Computed values

Within DFT-PBEsol, the band of the Si-O stretch of OH bonded to Si (mixed with the bend of OH bonded to Si; motion of the slab's own bonds; the 2nd highest in wavenumber of 3 such; one mode per cell) at the reacting site after the step O-HfBr3* + H → O-HfBr2* + HBr (earlier: HfBr4 binds at O-H and loses Br as HBr) on α-cristobalite SiO2(101) with 4.9 single silanols per nm² (1.6 nm² cell) (remark: not checked against measurements; the product may have lower forms) is found to have a per-cell infrared absorption intensity for light polarized normal to the surface of 7.3 km/mol.
The band of the scissor of CH2 bonded to C and Si (one mode per cell) at the reacting site after the step N-H* + Si(nPr)(OMe)3 → N-Si(nPr)(OMe)2* + MeOH on β-Si3N4(0001) with 6.0 NH2 and 6.0 NH per nm² (1.5 nm² cell) was studied in DFT-PBEsol (remark: not checked against measurements; the product may have lower forms), where its per-cell infrared absorption intensity for light polarized normal to the surface equals 1.0 km/mol.
The band of the rock of CH2 bonded to C and Zn (mixed with the rock of CH3 bonded to C; one mode per cell) at the reacting site after the step O-H* + ZnEt2 → O-ZnEt* + C2H6 on amorphous InGaZnO$_4$ surface model (OH coverage = 6.9 nm⁻²) (1.2 nm² cell) was studied in rev-vdW-DF2 (remark: not checked against measurements; one small patch, and a learned potential made the glass; the product may have lower forms), where its per-cell infrared absorption intensity for light polarized normal to the surface equals 0.0 km/mol.
The band of the symmetric Hf-O stretch of O bonded to two Hf (one mode per cell) at the reacting site after the step HfCl3* → HfCl2* + Cl* (earlier: HfCl4 dissociates at its bond to Cl) on bare m-HfO$_2$(-111) (1.3 nm² cell) was studied in DFT-PBEsol (remark: not checked against measurements; the product may have lower forms), where its per-cell infrared absorption intensity for light polarized normal to the surface equals 12 km/mol.